DFT results

formula & symmetry & system & method & remark & result \\
\hline
tetragonal NiFe (110) surface & I4$_1$/amd & film thickness 9.9 Å & HSE06 & doubtful: it includes the strain energy of another functional's geometry & E$_{surf}$ 2.0 J m⁻² \\
orthorhombic Ca$_2$Zn$_3$GaGe$_4$ & C222 & Si replacing Ge (site 1 of 3), 1/12 substitution & LDA & - & DOS within ~0.4 eV of E$_F$ 0.248 states/eV per atom \\
tetragonal Sr$_2$Ca$_2$Bi$_2$S (100) surface & I4/mmm & film thickness 12.9 Å & HSE12 & - & electron affinity χ 2.9 eV \\
monoclinic Cu$_5$Sb & C2/m & - & HSE06 & - & calculated E$_g$ 0.0 eV \\
hexagonal Sr$_3$MnN$_3$ (0001) surface & P6$_3$/m & film thickness 7.8 Å & PBEsol & doubtful & magnetic moment 0.1 μ_B/atom \\
tetragonal WMoCr (100) surface & P4/nmm & film thickness 9.1 Å & r²SCAN & - & mean NN distance 2.519 Å; vertical distance between the film's topmost and bottommost nuclei 7.536 Å; smallest interatomic separation 2.357 Å \\
CdHg2S3 & C2 & - & vdW-DF-C09 & - & calculated maximum bandgap in the neighbourhood of the Fermi energy 1.293 eV; calculated gap between the highest occupied and lowest unoccupied levels 1.293 eV \\
tetragonal Ti$_2$Ge (101) surface & P4/nmm & film thickness 9.7 Å & HSEsol & - & DOS within ~0.2 eV of E$_F$ 0.664 states/eV per atom \\
cubic Laves phase TaCr$_2$ & - & Pb replacing Cr, 1/16 substitution & MACE-MPA-0 (machine-learned potential) & - & substitution energy E$_{sub}$ 2.6 eV \\
monoclinic Hf$_3$Ni$_2$Si$_3$Ge & Cm & - & PBEsol & - & average volume per atom 15 Å^3/atom \\
monoclinic Hf$_2$Ni$_2$Zn$_3$ (100) surface & C2/m & film thickness 4.1 Å & HSE06 & - & DOS within ~0.2 eV of E$_F$ 0.487 states/eV per atom \\
monoclinic Na$_3$Tl$_2$Br$_5$ & C2/m & - & mBEEF & - & hole effective mass (harmonic mean over directions) 1.108 m_0 \\
cubic Ba$_2$SnBiO$_6$ & Fm-3m & - & HSE06 & - & DOS within ~0.4 eV of E$_F$ 0.088 states/eV per atom \\
TaGaOCl4 & C2 & - & HSE06 & - & m$_e$* 1.07 m_0 \\
ZrPd14Au & P4/mmm & neutral Pd vacancy (site 3 of 5), 32-atom cell & TM & - & DOS within ~0.4 eV of E$_F$ 1.233 states/eV per atom \\
Ta3Ti2Tl3 & Amm2 & - & optB88-vdW & - & DOS within ~0.4 eV of E$_F$ 0.763 states/eV per atom \\